With MACE-MPA-0 (machine-learned potential), we obtain for BaPb2V6O18 [C2] (remark: doubtful: the cell and its end members may not have kept one structure) a mixing enthalpy with respect to C222 BaV₂O₆ and C222 PbV₂O₆ of -2.363 meV per atom.